Simulation summary

Formula & System & Theory & Δz between the facing atomic planes of layers 1 and 2 (bottom layer = 1) [angstrom] & Δz between the facing atomic planes of layers 2 and 3 (bottom layer = 1) [angstrom] & Δz between the facing atomic planes of layers 3 and 4 (bottom layer = 1) [angstrom] \\
\hline
4-layer stack of BN in Ab Ca Ab Bc stacking & atomic planes listed from the bottom, A/B/C for anions and a/b/c for cations & r2SCAN+rVV10 & 3.276 & 3.264 & 3.278 \\